HSE06 hybrid DFT predicts that tetragonal F2 O3 Sr2 Ti1 (P4/nmm, No. 129) has a calculated lowest direct bandgap of 4.722 eV.

r2SCAN meta-GGA predicts that CsPbAs (R3m) has a calculated lowest direct bandgap of 0.827 eV.

HSE06+D3 gives a two-dimensional crystal of monoclinic Sb6 Se1 Te8 (C2/m, No. 12) (2-layer) a calculated lowest direct bandgap of 0.762 eV.

HSE06 hybrid DFT predicts that a (001)-oriented surface of marcasite-type NiSe2 (3.6 Å thick film) (remark: doubtful) has a calculated lowest direct bandgap of 1.566 eV.

r2SCAN meta-GGA predicts that a (100)-oriented surface of tetragonal ordered In0.8Al0.2P0.6Sb0.4 (I-4m2, No. 119) (6.4 Å thick film) has a calculated lowest direct bandgap of 0.876 eV.

vdW-DF2 predicts that orthorhombic Ge2 Se2 Sn1 Te1 (Cmc2_1, No. 36) has a calculated lowest direct bandgap of 0.850 eV.

HSE12 gives a (11-20)-cut slab of Ba1 F6 Ni1 (slab thickness of about 11 Å) a calculated lowest direct bandgap of 4.354 eV.

HSEsol predicts that a (0001) film of Ge3N4 (about 8 Å thick) has a calculated lowest direct bandgap of 1.936 eV.